Computed values

r²SCAN+rVV10 gives Ruddlesden-Popper Sr2TiO4 ((001) film at 0% biaxial strain, space group I4/mmm, the ideal Ruddlesden-Popper cell's axes a ≤ b) (remark: not checked against measurements) a length of lattice vector a of 3.876 Å, a b-axis lattice constant of 3.876 Å, a cell length c of 12.556 Å, a cell volume divided by the number of formula units of 94.31 Å^3 and an average M–X–M angle between connected octahedra of 180.0 degrees. r²SCAN+rVV10 predicts that Hf0.5Zr0.5O2:Ti (Pca2₁, Ti on 6.25% of cation sites) ((111) film, -3% biaxial strain, Hf15Zr15Ti2O64 SQS cell, homogeneous polarization switching via Pbcm with O crossing the cation planes) has a V/N_cation at the transition state of 31.54 Å^3 and a theoretical electronic band gap (at the transition state) of 3.5 eV. r²SCAN+rVV10 predicts that the reaction Ru(EtCp)2 → C14H17Ru* + H* (by C-H scission, on the surface's metal atoms; Ru(EtCp)2 = bis(ethylcyclopentadienyl)ruthenium) at a full inhibitor layer of butanal (bound by butanal → C4H7O* + ½ H2; 5.6 per nm²) on pristine TiN(100) (1.78 nm² periodic slab model) (remark: not checked against measurements) has a ΔE_rxn (separated reactants → adsorbed products) of 2.11 eV. DFT-HSE06 predicts that interstitial silicon in rutile MgF2 (space group P42/mnm) (remark: a lower state may be missing; this method missed its lab check on levels) has a free-to-bound emission linewidth at 300 K (hole capture in charge state +1) of 1.04 eV. PBEsol on HSE06 geometries gives interstitial iron in m-HfO2 (charge -1, spin 1/2, about C1 symmetry, nucleus: O with 1 Fe at 2.02 Å and 3 Hf at 2.11 to 2.15 Å, 2.02 Å from the atom with the most spin) a ¹⁷O isotropic hyperfine coupling constant of -6.41 MHz, a ¹⁷O dipolar hyperfine coupling T (A∥ = a_iso + 2T) of -2.21 MHz, a quadrupolar coupling constant χ of oxygen-17 of -1.80 MHz and a site spin magnetisation (Voronoi-cell integration) of 0.010 electrons. DFT-PBEsol predicts that Cu_W at the 1/2⟨111⟩ edge dislocation in W (space group Im-3m) (1/2⟨111⟩(110) slip system, dislocation line along ⟨112⟩, one defect every 7.7 Å along the dislocation) (remark: the same calculation in r2SCAN missed its lab check) has a defect–dislocation binding energy, positive for attraction of 1.46 eV. DD-r²SCAN predicts that interstitial C next to interstitial H in C (space group Fd-3m) (in its lowest form at each charge) has a (-/0) CTL above the VBM of 4.48 eV, a pressure coefficient of ε(0/-1) − EV of 2 meV/GPa and a rate of change with pressure of EC − ET for the (0/-1) level of 4 meV/GPa. transition-state theory on optB88-vdW//r²SCAN+rVV10 (no better than guessing on published processes) gives the initial uptake of bis(ethylcyclopentadienyl)ruthenium after the inhibitor acetic acid (100 Pa; a full layer wherever it stays) on bare Ru(0001) versus amorphous Al2O3 with 7.2 OH per nm² (precursor at 10 Pa) (remark: r2SCAN+rVV10 missed its lab check on sticking probabilities; first steps on ideal surfaces, not a film's selectivity; one patch of a glass that a learned potential made; the slab has a lower form; this approach missed its lab check on selectivity; uptake on Al2O3 may be too low; uptake on Ru(0001) is rough) a lg of the substrate-to-substrate uptake rate ratio, Ru(0001) divided by Al2O3, T = 150 °C of 13.6, a lg of the substrate-to-substrate uptake rate ratio, Ru(0001) divided by Al2O3, T = 250 °C of 11.2 and a lg of the substrate-to-substrate uptake rate ratio, Ru(0001) divided by Al2O3, T = 350 °C of 9.6. r²SCAN+rVV10 gives the band of the symmetric C-H stretch of CH3 bonded to N (one mode per cell) at the reacting site after the step N-H* + SiMe2(NMe2)2 → N-SiMe(NMe2)2* + CH4 on β-Si3N4(0001) with surface densities of 6.0 nm⁻² for NH2 and 6.0 nm⁻² for NH (slab model with a cell area of 1.5 nm²) (remark: such values missed their lab check in r2SCAN+rVV10; the product may have lower forms) a vibrational frequency in the harmonic approximation of 2938 cm⁻¹, an anharmonicity-corrected wavenumber (Morse model) of 2800 cm⁻¹ and a harmonic wavenumber after deuteration (H → D) of 2117 cm⁻¹. rev-vdW-DF2//r²SCAN+rVV10 gives a neutral Sb atom on Si's site in strained H:Si(001)-2×1 (ε∥ = −3.0%) (computational cell spanning 2.22 nm^2) (remark: r2SCAN+rVV10 missed its lab check; a state is metallic, and so sensitive to the k-mesh) a segregation energy from the ninth atomic layer to the top atomic layer (negative if favourable) of 0.28 eV, a segregation energy from the ninth atomic layer to the second atomic layer (negative if favourable) of 0.01 eV, a segregation energy from the ninth atomic layer to the third atomic layer (between the dimer rows) (negative if favourable) of 0.02 eV, a segregation energy from the ninth atomic layer to the third atomic layer (under a dimer row) (negative if favourable) of 0.05 eV, a segregation energy from the ninth atomic layer to the fourth atomic layer (between the dimer rows) (negative if favourable) of -0.06 eV and a segregation energy from the ninth atomic layer to the fourth atomic layer (under a dimer row) (negative if favourable) of 0.12 eV. rev-vdW-DF2 predicts that the reaction Mo(HN(CH3)2)(N(CH3)2)(NH)* → Mo(N(CH3)2)(NH)* + HN(CH3)2* on Mo/N-terminated β-Mo2N(001) (remark: this method missed its lab check; the barrier may be too low, as DFT didn't follow the whole path) has an Ea from the adsorbed reactant of 0.95 eV. transition-state theory on optB88-vdW//r²SCAN+rVV10 (no better than guessing on published processes) gives the initial uptake of HfCl4 after the inhibitor aniline (100 Pa; a layer with a one-molecule gap in each cell wherever it stays) on bare copper(100) versus amorphous SiO2, OH coverage 4.1 nm⁻² (p_precursor = 10 Pa) (remark: r2SCAN+rVV10 missed its lab check on sticking probabilities; first steps on ideal surfaces, not a film's selectivity; one patch of a glass that a learned potential made; the slab has a lower form; this approach missed its lab check on selectivity; uptake on Cu(100) may be too high) a lg of the substrate-to-substrate uptake rate ratio, Cu(100) divided by SiO2, T = 150 °C of 0.0. DFT-PBEsol gives the band of the bend of OH bonded to Hf and Si (mixed with the bend of OH bonded to Si; motion of the slab's own bonds; the higher in wavenumber of 2 such; 2 modes per cell) at the reacting site before the step Hf-O-H* + ZrCl4 → Hf-O-ZrCl3* + HCl (earlier: HfCl4 binds at O-H and loses Cl as HCl, then H2O replaces the grafted group's Cl with OH, releasing HCl (three times)) on α-cristobalite SiO2(101) with 4.9 single silanols per nm² (1.6 nm² cell) (remark: not checked against measurements; rough, from few k-points) a per-cell infrared absorption intensity summed over x and y in the surface plane of 440 km/mol. optB88-vdW//r²SCAN+rVV10 predicts that the reaction HBpin → B(pin)* + H* (HBpin = pinacolborane) on amorphous Al2O3 with 7.2 OH per nm² (1.11 nm² cell) (remark: r2SCAN+rVV10 missed its lab check on barriers; includes a surface proton's move; one patch of a glass that a learned potential made; the slab has a lower form) has an activation energy from the adsorbed state of 0.72 eV. HSE06 (relaxed in HSE06) gives substitutional Cl at the O site in a-InGaZnO with In:Ga:Zn = 2:1:1 (O site whose first coordination shell was Ga, Ga, Zn and In at 1.86, 1.88, 2.10 and 2.14 Å, respectively) (remark: a learned potential made the glass; not checked against measurements; one site in one model) a ΔE for filling V_O with ½Cl2 (q = 0 → +1, EF = E_CBM, negative if favorable) of -1.33 eV and a ΔE for filling V_O with ½Cl2 (q = +2 → +1, EF = E_CBM, negative if favorable) of -1.58 eV. r²SCAN+rVV10//rev-vdW-DF2 gives adsorbed HCl + adsorbed O → adsorbed OH + adsorbed Cl over Cu(111) (remark: not checked against measurements) a reaction energy with each species adsorbed separately of -2.01 eV.